Within r2SCAN, the Mössbauer hyperfine parameters of 193Ir in La3Ir2Ge4 in C2/m, monoclinic is found to have an Ir isomer shift relative to Ir metal of 0.69 mm/s.
Within r2SCAN, the Mössbauer hyperfine parameters of 193Ir in YIrO5 in C2/c, monoclinic is found to have an Ir isomer shift relative to Ir metal of 1.65 mm/s.